Computed values

r2SCAN gives ZrO2 (space group P21/m) a net spin moment of 0.00 μ_B/atom.

r2SCAN+rVV10 gives rhombohedral Li2BiTaO6 (space group No. 148) a net spin moment of 0.00 μ_B/atom.